Calculated properties

1. interstitial oxygen near the interface between Si4O5N2 and Si(001), 0.5 Å into the Si from interface 2, bonded to 2 Si at charge 0: r²SCAN (remark: one site in one model; shallow levels aren't counted) q for all E_F within the Si band gap 0.00 e
2. triply O-backbonded Si dangling bond near the interface of nitrogen-incorporated SiO2 on Si(110), 6.1 Å from interface 1 on the amorphous SiO2 side: TASK (remark: one site in one model; shallow levels aren't counted) q for all E_F within the Si band gap 0.00 e
3. trivalent silicon defect (bonded to two Si and one O) capped with Cl near the (001) Si/HfO2 interface, at a depth of 0.6 Å in Si, measured from interface 2 between its lower (001) face and HfO2: HSE (remark: one site in one model; shallow levels aren't counted; a lower structure may be missing) q for all E_F within the Si band gap 0.00 e
4. Si dangling bond (backed by two Si and one O) with added F near the interface of HfO2/SiO2 on Si(001), at a depth of 0.5 Å in Si, measured from interface 4 between its lower (001) face and SiO2: HSE (remark: one site in one model; shallow levels aren't counted; a lower structure may be missing) q for all E_F within the Si band gap 0.00 e
5. a Si dangling bond (backed by two Si and one O) with B in place of the Si near the interface of Al2O3 on Si(001), 0.6 Å into the Si from interface 2, the lower (001) face of Si against Al2O3: HISS (remark: one site in one model; shallow levels aren't counted) q for all E_F within the Si band gap 0.00 e
6. near-interface N vacancy with incorporated F in the Si3N4/Si(001) stack, 0.1 Å from interface 1 on the Si side: r²SCAN (remark: one site in one model; shallow levels aren't counted) q for all E_F within the Si band gap 0.00 e
7. an O vacancy near the interface of Hf0.5Zr0.5O2/SiO2 on Si(001), 2.2 Å into the amorphous SiO2 from interface 1, the upper (001) face of Si against SiO2, at a site bonded to 2 Si: r²SCAN (remark: one site in one model; shallow levels aren't counted) q for all E_F within the Si band gap 0.00 e
8. Si2N2O/Si(001) interface with a nearby nitrogen vacancy, layer: amorphous Si2N2O, distance from interface 2: 4.6 Å, bonded atoms: 3 Si: r²SCAN (remark: one site in one model; shallow levels aren't counted) q for all E_F within the Si band gap 1 e